Computed values

Formula	Space group	Case	Functional	Remark	Result	lab value
Na3Cl2I	P-3m1	(11-20) surface, 8.5 Å film	DFT-PBEsol	doubtful: it includes the strain energy of another functional's geometry	γ_surf 0.25 J/m²	-
CdMnSe2	Cm	neutral point defect V_{Mn}, periodic cell with 32 atoms	DFT-r2SCAN	doubtful: the moment doesn't fit the electron count, so bands are partly filled on this k-mesh	total spin moment ms of the cell 5.333 Bohr magnetons; largest local magnetic moment (spin contribution) 4.298 Bohr magnetons	-
(11-20)-oriented AlAs2Ga2Sb surface	P3m1	d_slab = 6.2 Å	DFT-PBEsol	-	valence band maximum below the vacuum level 4.99 eV	-
Bi2O2Se	I4/mmm	(100) surface, 5.8 Å film	DFT-r2SCAN	doubtful: it includes the strain energy of another functional's geometry	γ_surf 0.86 J/m²	-
Li3Sb	Fm-3m	neutral Sb vacancy, 64-atom cell	DFT-PBEsol	-	calculated widest band gap in the vicinity of the Fermi level 0.742 eV; calculated gap between the highest occupied and lowest unoccupied levels 0.000 eV	undoped Li3Sb (β, Fm-3m): band gap 1.25 eV
AlCoFeGa	P4mm	point defect Si_{Ga}, 1/8 substitution	DFT-PBE	doubtful	total spin moment ms of the cell 2.133 Bohr magnetons	-
Al2Ga9InS9Se3	P31m	-	MACE-MPA-0+D3(BJ) (machine-learned potential)	-	volume 23.3 A^3/atom	-
tetradymite (Bi2STe2)	-	sheet, 1L	HSEsol	-	electron affinity χ 4.53 eV	-